compound  symmetry  method  result
C12H10N2O5Pb  Cc  r²SCAN+rVV10  formation energy -0.39 eV per atom
V23C6  Fm-3m  DFT-r2SCAN  nearest neighbours (V–C) 2.16 Å; nearest neighbours (V–V) 2.42 Å
HfSc2CaO6  R3  DFT-r2SCAN  electron density of states mass 13 m_e; effective density of conduction states at 300 K 1.2e+21 per cm³; distance to the next conduction band 0.01 eV; hole mass 3.4 m_e; hole density of states mass 7.9 m_e; effective density of valence states at 300 K 5.5e+20 per cm³
Pt2IrZr  P4/mmm  DFT-r2SCAN  elastic constant (C11) 390 GPa; elastic constant (C12) 187 GPa; elastic constant (C13) 195 GPa; elastic constant (C33) 386 GPa; elastic constant (C44) 155 GPa; elastic constant (C66) 142 GPa